Compound  Case  Functional  Remark  Length of the shortest tungsten–tungsten bond [Å]  Longest W–W bond length [Å]  Length of the W-C bond to the adsorbed species [Å]  Length of the W-Ru bond to the adsorbed species [Å]
clean (110) surface of tungsten  surface W atom (bonded to 10 W, and to C and Ru of the adsorbate; 0.1 Å above the adsorbate-free surface's top heavy atom) beside intact adsorbed Ru(EtCp)2, surface coverage 0.88 nm⁻²  r²SCAN+rVV10  partly dissociated, with a bond stretched by over 18%  2.67  3.34  2.40  2.69